DFT results

| Compound | Space group | Case | Theory | Remark | Result |
|---|---|---|---|---|---|
| monoclinic zirconia | P21/c | nearest-neighbor N_{O}–Ti_{Zr} pair | HSE06 | N_O–Ti_Zr(+5) may not be converged | binding energy of the complex for (N_{O}-Ti_{Zr})^{5+} formed from N_{O}^{5+} + Ti_{Zr}^{0} (positive means attraction) 0.93 eV |
| hexagonal La2O3 | P-3m1 | Sr on La's site next to a vacancy of La | PBE0 | the host may rearrange around Sr_La–v_La(-2); the host may rearrange around v_La(-1) | binding energy of the complex for (Sr_{La}-V_{La})^{2-} formed from Sr_{La}^{-} + V_{La}^{-} (positive means attraction) 0.22 eV |